PdNi2 in P-3m1 was studied in DFT-PBEsol, where its average DOS within approximately ±0.4 eV of the Fermi level equals 1.491 states/eV per atom, its spin polarisation in the vicinity of the Fermi level equals -63.67 % and its maximum spin magnetic moment on a single atom equals 0.736 μ_B. TiCoSi in Pnma was studied in DFT-HSE06, where its E_form equals -0.67 eV per atom. NiSnBi₂ in P3m1 was studied in DFT (LDA), where its reflectance (589 nm) equals 53.28 %, its optical constant n at 589 nm equals 2.789, its k at 589 nm equals 3.086, its optical constant n at 193 nm equals 0.901 and its k at 193 nm equals 1.797. LaScPd₂InGa in P2/m (1 + 1 superlattice) was studied in DFT-r2SCAN, where its E_form equals -0.85 eV per atom. Mg₂RuIrZn₂ in Cm (2 + 2 superlattice) was studied in PET-OMat-S (machine-learned potential), where its mean atomic volume equals 15.1 A^3/atom. Ir2In3 in P-3m1 was studied in DFT-HSE06, where its E_form equals -0.25 eV per atom. Within DFT-PBEsol, NbFeNi₂ in P4/mmm is found to have a crystal density of 9.346 g cm⁻³, an average nearest-neighbor distance ⟨d_NN⟩ of 2.512 Å, a unit-cell parameter a of 3.553 Å, a lattice parameter c of 3.747 Å and a mean interatomic distance between niobium and its 12 nearest neighbouring atoms of 2.558 Å. Within DFT-r2SCAN, SrYLuH₈ in Pmm2 (2 + 2 superlattice) is found to have a mean atomic volume of 14.2 A^3/atom. Within SevenNet-0+D3(BJ) (machine-learned potential), HfZrSSe3 in Pm is found to have an arithmetic mean of the Voigt and Reuss shear moduli of 19.86 GPa, an aggregate Young's modulus Y (VRH) of 49.92 GPa and a polycrystalline Poisson's ratio ν (Hill average) of 0.257. TiTaCu in P4/nmm was studied in SevenNet-l3i5 (machine-learned potential), where its K_0 equals 168 GPa. ordered ZnTe₀.₅Se₀.₅ in I4̄2d was studied in Stillinger-Weber (force field), where its stiffness matrix element C44 equals 38.57 GPa, its largest normal-mode wavenumber at the simulation cell's Brillouin-zone center equals 317.8 cm-1, its polycrystalline Poisson's ratio ν (Hill average) equals 0.312, its polycrystalline longitudinal sound velocity equals 4.630 km/s, its aggregate shear-wave velocity V_S equals 2.418 km/s and its Θ_D (elastic) equals 273.2 K. Within DFT-PBEsol, ordered Al₀.₅Ga₀.₅N in P3m1 (3 + 3 superlattice) is found to have a mean atomic volume of 10.9 A^3/atom. ordered Ga₀.₅Al₀.₂₅In₀.₂₅P₀.₂₅As₀.₇₅ in Pm (1 + 1 superlattice) was studied in DFT-HSE06, where its mean atomic volume equals 23.5 A^3/atom. MgPd3Cu2 in P-3m1 was studied in MS-B86bl, where its average DOS within approximately ±0.4 eV of the Fermi level equals 0.267 states/eV per atom. NbPtSi in Pnma was studied in HSE12, where its calculated VBM–CBM gap equals 0.00 eV. Within DFT-HSE06, MoP₂ (molybdenum diphosphide) in Cmc2₁ is found to have an average DOS within approximately ±0.4 eV of the Fermi level of 0.122 states/eV per atom. Within DFT-HSE06, MnPtSe2S2 in P2/m (4 + 4 superlattice) is found to have a maximum spin magnetic moment on a single atom of 3.677 μ_B. Within rev-vdW-DF2, Ta₂SnMoS₆Se₂ in Pm (2 + 2 superlattice) is found to have a mean atomic volume of 20.9 A^3/atom. MoNi in Pmma was studied in DFT (LDA) (remark: doubtful: it includes the strain energy of another functional's geometry), where its E_form equals -0.05 eV per atom. Mn2Co2SiGe in P-3m1 (2 + 2 superlattice) was studied in DFT-PBEsol, where its calculated VBM–CBM gap equals 0.00 eV. Within DFT-PBEsol, Pd₂B in Pnnm is found to have a calculated VBM–CBM gap of 0.00 eV. Sc₂RuCu in Fm3̄m was studied in DFT-PBEsol, where its average DOS within approximately ±0.4 eV of the Fermi level equals 0.534 states/eV per atom. MnRuP₄ in P2/m was studied in PET-OMat-S (machine-learned potential), where its K_0 equals 174 GPa. Within DFT-r2SCAN, Ba₂Sr₂AgAuO₄F₂ in Cm (2 + 2 superlattice) is found to have an E_form of -2.51 eV per atom. Within rev-vdW-DF2, PNBrCl in Cm (2 + 2 superlattice) is found to have a directionally averaged hole effective mass (harmonic mean) of 2.532 m0. Within DFT-HSE06, ordered K₀.₅Na₀.₅CdBi in P3̄m1 is found to have a calculated VBM–CBM gap of 0.00 eV. Within DFT-PBEsol, Ag₄PtAu in P3̄m1 (1 + 1 superlattice) is found to have an average DOS within approximately ±0.4 eV of the Fermi level of 0.311 states/eV per atom. Within mTASK, K₆OSe₂ in P3̄m1 is found to have a median of the optical transition energies of 9.868 eV. SnGeSi6 in I-4 (3 + 3 superlattice) was studied in DFT-HSE06, where its mean atomic volume equals 21.9 A^3/atom. Within rev-vdW-DF2, a two-dimensional crystal of GaTeSiAs (two layers, turned 180°, Te over As) is found to have a calculated lowest direct band-gap energy E_dir of 0.719 eV. YLuBi₂O₈ in P1̄ (2 + 2 superlattice) was studied in DFT-HSE06 (remark: doubtful: the cell may not be fully relaxed), where its conduction-band effective mass equals 0.35 m0. ordered MgSnSb₀.₅P₀.₅As in P1 (2 + 2 superlattice) was studied in MS-B86bl, where its directionally averaged hole effective mass (harmonic mean) equals 0.180 m0.